{"formula": "HgZn2Sn3P6", "sg": "P-4m2", "case": "Nb substituting for Sn (site 2 of 2), 1 in 6", "xc": "PBEsol", "remark": "doubtful: the moment doesn't fit the electron count, so bands are partly filled on this k-mesh", "computed ε(lowest unoccupied) − ε(highest occupied) [eV]": 0.000}
{"formula": "Pt2Mo-type MoNi₂", "case": "(1 1 0) facet, thickness t = 10.5 Å", "xc": "MACE-MPA-0 (machine-learned potential)", "surface energy [J m-2]": 2.31}
{"formula": "Sc₂GaAl₃N₆", "sg": "C2/m", "case": "(1 0 0) facet, thickness t = 13.6 Å", "xc": "HSE03", "computed min. direct gap [eV]": 1.527}
{"formula": "GaAlAs2", "sg": "Cm", "case": "neutral Ga vacancy (site 2 of 3), 36-atom cell", "xc": "HSE06", "remark": "doubtful: the moment doesn't fit the electron count, so bands are partly filled on this k-mesh", "computed widest gap in the density of states around EF [eV]": 1.147, "computed ε(lowest unoccupied) − ε(highest occupied) [eV]": 0.000, "M_tot per cell [Bohr magnetons]": 1.5, "maximum local spin moment [Bohr magnetons]": 0.263}
{"formula": "brookite TiO₂", "sg": "Pbca", "case": "(0 1 0) facet, thickness t = 9.3 Å", "xc": "PBE", "IP [eV]": 7.90, "expt.": "TiO2 (phase not stated): ionisation energy = 7.3 eV"}
{"formula": "BeZrB", "sg": "P-6m2", "xc": "r²SCAN", "lattice parameter along the a axis [Å]": 3.412, "c-axis lattice parameter [Å]": 3.497}
{"formula": "WC-type TaC", "case": "(11-20) facet, thickness t = 6.0 Å", "xc": "PBE", "remark": "doubtful: it includes the strain energy of another functional's geometry", "surface energy [J m-2]": 2.58, "expt.": "TaC (phase not stated): mean surface energy = 1.29 J/m² (1373 K)"}
{"formula": "rock-salt ZrN", "sg": "Fm-3m", "case": "P_N center, 1 in every 16 substituted", "xc": "LDA", "D(E) averaged from about 0.4 eV below to about 0.4 eV above EF [states/eV per atom]": 0.323}